Calculated properties

tetragonal TbTiSi (P4/nmm) by DFT (r2SCAN) -> heat of formation -0.7 eV/atom